Simulation summary

P on Si's site in CaAg2SiSe4 (space group I222) was studied in r²SCAN+rVV10 with HSE06 band edges, where its zero phonon line (electron capture at charge +1) equals 0.53 eV, its relaxation energy (electron capture at charge +1) equals 0.49 eV, its mean phonon energy (electron capture at charge +1) equals 18 meV, its lower bound on the Huang Rhys factor (electron capture at charge +1) equals 26.7 and its classical barrier to nonradiative capture (electron capture at charge +1) equals 0.00 eV. The (100) surface of Ba4CaB3N6 (space group Im-3m) (ending in half a plane of Ba over N) was studied in r2SCAN meta-GGA, where its work function equals 2.4 eV. Within r2SCAN meta-GGA, a disordered solid solution of Pd0.746Ni0.254 (space group No. 225) is found to have an energy of formation of 0.0 eV per atom. The Al_Si-Ga_Si complex in diamond cubic elemental silicon was studied in HSE06 hybrid DFT, where its binding energy (positive if they attract) (Al_Si(-1) + Ga_Si(-1) + 2 h⁺ → Al_Si–Ga_Si(0)) equals 0.76 eV, its binding energy (positive if they attract) (Al_Si(-1) + Ga_Si(-1) + h⁺ → Al_Si–Ga_Si(-1)) equals 0.28 eV and its binding energy (positive if they attract) (Al_Si(-1) + Ga_Si(-1) → Al_Si–Ga_Si(-2)) equals -0.67 eV.